DFT results

| formula | symmetry | system | theory | remark | result |
|---|---|---|---|---|---|
| (11-20) hexagonal Ba3ZnTiWO9 surface | P6_3mc | terminated by 2 O, with O beneath | r2SCAN | - | energy of occupied surface states above the valence band maximum 0.18 eV; mean in-plane tensile surface stress 0.2 N/m |
| (010) arsenopyrite-type rhodium diphosphide surface | - | P-terminated, with Rh beneath | r2SCAN | - | mean in-plane tensile surface stress 0.4 N/m |
| Mg2SeS | R-3m | N on Se's site | r2SCAN with HSE06 band edges | further charges may be stable | (0/-1) charge transition level above the VBM 0.14 eV; (0/-1) charge transition level below the CBM 2.75 eV |
| tetragonal lead tin telluride (Pb3SnTe4) | P4/mmm | (111)-oriented surface, PbTe-terminated, with PbTe and PbTe beneath, from the bulk band edges | HSE06 | - | electron affinity (EA) 3.64 eV |
| tetragonal BaMo4O8(PO4)2 | I-42m | O-site C, site 8i at 0.13 0.13 0.59 | DD-RSH-CAM | further charges may be stable | (0/-1) charge transition level above the VBM 3.01 eV; (0/-1) charge transition level below the CBM 1.45 eV; (-1/-2) charge transition level above the VBM 4.08 eV; (-1/-2) charge transition level below the CBM 0.38 eV |
| rhombohedral scandium carbodiimide (Sc2(CN2)3) | R-3c | N-site Si, in equilibrium with the phases into which the crystal would decompose | r2SCAN with HSE06 band edges | further charges may be stable | formation energy (E_F = E_g/2) 7.07 eV |
| monoclinic Na2BeB2O5 | C2/c | O-site N, site 4e at 0 0.43 0.25 | r2SCAN with HSE06 band edges | - | full width at half maximum of the emission band at room temperature for electron capture at charge 0 1.00 eV |
| (001) tetragonal Tl5Se2I surface | I4/mcm | terminated by a half layer of I, with 2 Tl beneath | r2SCAN+rVV10 | - | specific surface energy 0.27 J/m2 |
| Ag2ScInO4 | P-3m1 | Ag on In's site | r2SCAN with HSE06 band edges | further charges may be stable | no. of unpaired electrons for defect charge +1 1; no. of unpaired electrons for defect charge 0 2; no. of unpaired electrons for defect charge -1 1 |
| diamond cubic elemental silicon | - | B–vacancy complex (B_Si–V_Si) | r2SCAN | - | E_b (> 0 is attractive) for B_Si^-1 + V_Si^+2 → (B_Si–V_Si)^+1 0.80 eV; E_b (> 0 is attractive) for B_Si^-1 + V_Si^+1 → (B_Si–V_Si)^0 0.59 eV; E_b (> 0 is attractive) for B_Si^-1 + V_Si^0 → (B_Si–V_Si)^-1 0.15 eV |
| 2H-WS2 | P63/mmc | O on S's site next to Re on W's site | HSE06 | shallow levels aren't counted | highest stable q 1 e; lowest stable charge state 0 e |
| Sr-åkermanite (distrontium magnesium disilicate) | P-42_1m | (001)-oriented surface, terminated by 2 Sr, with 2 O beneath, from the bulk band edges | HSE06 | - | VBM depth below vacuum 4.22 eV |
| YAlTeO6 | P-31c | Te on Al's site | HSE06 | - | (+3/+1) charge transition level above the VBM 2.64 eV; (+3/+1) charge transition level below the CBM 3.00 eV |
| orthorhombic Ti2Sn3 intermetallic | Cmce | Sn_Ti–Ti_Sn double antisite, charge: 0 | r2SCAN | - | E_f (close antisite pair) 1.93 eV |
| ferroelectric LiNbO3 | R3c | Ti on Nb's site | r2SCAN with HSE06 band edges | further charges may be stable | no. of unpaired electrons for defect charge +3 0.00; no. of unpaired electrons for defect charge +2 1; no. of unpaired electrons for defect charge -1 0.00 |
| palladosilicide (dipalladium silicide) | - | neutral vacancy on the Pd sublattice, site 3f at 0.39 0 0, Pd-rich | r2SCAN | - | ΔE_f 1.56 eV |
| zinc-blende boron nitride | - | O–H complex (O_N–H_i) | HSE06 | - | metastable (+2/+1) charge transition level above the VBM 2.75 eV; metastable (+2/+1) charge transition level below the CBM 3.05 eV; metastable (+1/0) charge transition level above the VBM 2.19 eV; metastable (+1/0) charge transition level below the CBM 3.60 eV |
| CuGa0.875B0.125Se2 | I-42d | chemically disordered alloy | r2SCAN | - | cell volume per atom 21.2 Å3/atom |
| brannerite-type cadmium metavanadate | C2/m | antisite Cd on the vanadium sublattice | r2SCAN with HSE06 band edges | - | (+1/0) charge transition level above the VBM 0.41 eV; (+1/0) charge transition level below the CBM 3.28 eV; (0/-1) charge transition level above the VBM 2.03 eV; (0/-1) charge transition level below the CBM 1.66 eV; (-1/-3) charge transition level above the VBM 2.15 eV; (-1/-3) charge transition level below the CBM 1.54 eV |
| La0.875Y0.125ScO3 | Pnma | chemically disordered alloy | HSE06 | - | computed band gap with SOC 5.87 eV; computed bowing parameter b of the energy gap 0.30 eV |
| tetragonal samarium bismuth oxide (Sm2BiO2) | I4/mmm | (001)-oriented surface, terminated by a half layer of Bi, with Sm beneath | r2SCAN | - | specific surface energy 1.03 J/m2 |
| rhombohedral Sc7BCl12 | R3 | neutral vacancy on the B sublattice, B-rich | r2SCAN | - | ΔE_f 2.96 eV |
| trigonal caesium nitrite (CsNO2) | P3_121 | Cs-site Na | r2SCAN with HSE06 band edges | - | (+1/0) charge transition level above the VBM 1.56 eV; (+1/0) charge transition level below the CBM 2.73 eV |
| NaPr(SeO4)2 | P-1 | Mg on Na's site | r2SCAN with HSE06 band edges | 4f levels left out | (+1/-1) charge transition level above the VBM 3.54 eV; (+1/-1) charge transition level below the CBM 2.24 eV |